Formula	Space group	Method	Result
tetragonal Ti2CoPt2CuZn2	P-4m2	r²SCAN	principal EFG component V_zz at the Ti site -0.54 ×10²¹ V/m²; η of the EFG at Ti 0.74; Ti NQCC (absolute value) 3.21 MHz; highest pure quadrupole resonance frequency of titanium 0.649 MHz; principal EFG component V_zz at the Co site 0.08 ×10²¹ V/m²; η of the EFG at Co 0.00
orthorhombic YGeBi	Cmcm	r²SCAN+rVV10	principal EFG component V_zz at the Bi site -65.6 ×10²¹ V/m²; η of the EFG at Bi 0.17; Bi NQCC (absolute value) 669 MHz; highest pure quadrupole resonance frequency of bismuth 111 MHz
monoclinic KTlSiSeS2	C2/m	r²SCAN+rVV10	principal EFG component V_zz at the Si site -2.56 ×10²¹ V/m²; η of the EFG at Si 0.89; principal EFG component V_zz at the Se site 23.8 ×10²¹ V/m²; η of the EFG at Se 0.12
rhombohedral Ba8RhAs3I4	R-3m	r²SCAN+rVV10	principal EFG component V_zz at the Rh site -0.67 ×10²¹ V/m²; η of the EFG at Rh 0.00; principal EFG component V_zz at the As site 3.54 ×10²¹ V/m²; η of the EFG at As 0.23; As NQCC (absolute value) 26.6 MHz; highest pure quadrupole resonance frequency of arsenic 13.4 MHz
Mn3CrSe6	R3	r²SCAN	principal EFG component V_zz at the Cr site 0.04 ×10²¹ V/m²
trigonal AcFeSbO6	P-31c	r²SCAN+U	principal EFG component V_zz at the Fe site -1.36 ×10²¹ V/m²; η of the EFG at Fe 0.48; principal EFG component V_zz at the Ac site -26.2 ×10²¹ V/m²; η of the EFG at Ac 0.28; principal EFG component V_zz at the Sb site 6.69 ×10²¹ V/m²; η of the EFG at Sb 0.60
orthorhombic Sr3Mg2Ga9	Immm	r²SCAN	principal EFG component V_zz at the Mg site 0.17 ×10²¹ V/m²; η of the EFG at Mg 0.30; Mg NQCC (absolute value) 0.810 MHz; highest pure quadrupole resonance frequency of magnesium 0.239 MHz
Sr2LaNpP4	P2/m	r²SCAN+rVV10	principal EFG component V_zz at the La site 5.22 ×10²¹ V/m²; η of the EFG at La 0.73; La NQCC (absolute value) 26.0 MHz; highest pure quadrupole resonance frequency of lanthanum 5.26 MHz